1. Y-Pd-Al compound Y2Pd3Al5 [Ibam]: r2SCAN distance between the nearest palladium and aluminum atoms 2.48 Å, distance between the nearest yttrium and aluminum atoms 3.12 Å